Simulation summary

| Compound | Symmetry | System | Method | Remark | Result |
|---|---|---|---|---|---|
| bixbyite In2O3 | Ia-3 | titanium substitutional on indium paired with a magnesium substitutional on indium (Ti(In)–Mg(In)), charge +1, spin 1/2, on the In site with 6 O at a mean 2.18 Å and the In site with 6 O at a mean 2.19 Å, about C1 symmetry | PBEsol on HSE06 geometries | a lower, rearranged state exists | net spin on all the In atoms 0.00 electrons; net spin on all the Mg atoms 0.00 electrons; net spin on all the O atoms 1.04 electrons; net spin on all the Ti atoms -0.04 electrons |
| zinc-blende InP | F-43m | P on In's site next to P on In's site, charge +1, spin 1/2, about C1 symmetry | r2SCAN on HSE06 geometries | this charge is never the stable one | net spin on all the In atoms 0.15 electrons; net spin on all the P atoms 0.85 electrons |